{"formula": "diamond cubic Si", "sg": "Fd-3m", "case": "Se on Si's site next to a vacancy of Si, net spin 1 μB at charge +1 and 2 μB at charge 0", "xc": "r2SCAN", "remark": "the spin is unsure; such energies were too low in their lab check", "vertical emission energy for recombination of a conduction band electron with the defect in charge state +1 [eV]": 0.25, "vertical photoionisation energy for electron release from charge state 0 [eV]": 0.60, "vertical emission energy for radiative capture of a hole by the defect in charge state 0 [eV]": 0.17, "vertical optical ionization energy, hole to the valence band, initial charge state +1 [eV]": 0.52}